Computed values

According to r2SCAN, trigonal Al2FeTi4O in P-3m1, No. 164 has a relative change in magnetic moment per unit volumetric strain, (dM/M)/(dV/V) of 2.13 and a hydrostatic bulk modulus of 136 GPa. According to GW (G0W0@r2SCAN), monoclinic SnSe2O6 in P21/c, No. 14 has a calculated direct gap Eg^dir of 6.22 eV, a spectral weight of the quasiparticle peak at the VBM of 0.78, a quasi-particle pole strength at the conduction band bottom of 0.82, a calculated band-gap energy (incl. SOC) of 5.97 eV and a calculated min. direct gap (incl. SOC) of 6.22 eV.